Simulation summary

r2SCAN+rVV10 predicts that a C atom (bonded to 2 H and 2 C) of intact adsorbed (2,4-dimethylpentadienyl)(ethylcyclopentadienyl)ruthenium on dried a-SiO2 slab with a free OH coverage of 1.4 nm⁻² and strained Si exposed at the surface (coverage 0.69 per nm²) (remark: one small patch, and a learned potential made the glass; the surface is metastable, as it has a lower form) has a shortest C-H bond distance of 1.09 angstrom, a maximum C–H bond length of 1.10 angstrom, a d_min(C–C) of 1.50 angstrom, a maximum C–C bond length of 1.52 angstrom and a height h above the top non-H atom of the adsorbate-free slab of 4.1 angstrom.